Simulation summary

formula	symmetry	functional	electron effective mass along an axis tilted 6 degrees from [101] [m0]	electron effective mass along an axis tilted 7 degrees from [10−1] [m0]	electron effective mass along [010] [m0]
InAlF6	C2/m	r²SCAN+rVV10	0.52	0.60	0.73